Calculated properties

Li2ZrWO6 (P4/m) | PBE+U | volume: 11.9 A^3/atom
CdZn5S6 (#8) | PET-OMat-S (machine-learned potential) | volume: 21.1 A^3/atom
beta-lithium aluminide (#227), (111) plane strained biaxially by +2% | MACE-MPA-0 (machine-learned potential) | volume: 16.5 A^3/atom
SiGe (Pm), -1% biaxial strain in the (001) plane | PBE | volume: 21.7 A^3/atom